DFT results

DFT-PBE predicts that O₂V (P2₁/c, no. 14) has a density of states within about 0.4 eV of the Fermi level of 0.375 states/eV per atom, a spin polarisation near the Fermi level of 97.51 % and a largest spin moment on one atom of 1.177 μB.

DFT-r2SCAN predicts that TiRu3O8 (Immm) (-0.8% biaxial strain in the (001) plane) has a density of states within about 0.4 eV of the Fermi level of 0.612 states/eV per atom, an energy relative to the unstrained cell of 2.788 meV/atom and a mean in-plane stress, positive in tension of -5.147 GPa.

DFT-PBE predicts that O₅S₅Sb₄ (P-1, no. 2) has a density of states within about 0.4 eV of the Fermi level of 0.301 states/eV per atom.

vdW-DF predicts that Sc3YIn2Ga3P9 (P31m) has a density of states within about 0.4 eV of the Fermi level of 0.277 states/eV per atom.

DFT-r2SCAN gives N₆Nb₄TaZr (C2/m, no. 12) (5 GPa) a density of states within about 0.4 eV of the Fermi level of 0.290 states/eV per atom.

DFT-PBEsol gives CuNi (Pmma, no. 51) (remark: doubtful) a density of states within about 0.4 eV of the Fermi level of 1.097 states/eV per atom.

DFT (LDA) gives C₄Ge₂Si₃Sn₃ (P3m1, no. 156) a density of states within about 0.4 eV of the Fermi level of 0.139 states/eV per atom.

DFT-PBE gives HfN₂Zr (P-6m2, no. 187) (P-6m2 ordering, 50% unlike pairs) (remark: doubtful: the k-mesh, or the interpolation on it, may be too coarse) a density of states within about 0.4 eV of the Fermi level of 0.251 states/eV per atom.

DFT-r2SCAN predicts that Co₆Ge₄Si₂Zr (P-6m2, no. 187) has a density of states within about 0.4 eV of the Fermi level of 0.569 states/eV per atom.

DFT-PBEsol predicts that Bi₂Rh (P2₁/c, no. 14) has a density of states within about 0.4 eV of the Fermi level of 0.358 states/eV per atom.

DFT-PBE predicts that NbS₈W₃ (P-6m2, no. 187) ((0001)-plane biaxial strain: +1.5%) (remark: doubtful) has a density of states within about 0.4 eV of the Fermi level of 0.187 states/eV per atom.

DFT (LDA) predicts that N₂NbTa (C2, no. 5) ((010)-plane biaxial strain: +1%) has a density of states within about 0.4 eV of the Fermi level of 0.139 states/eV per atom.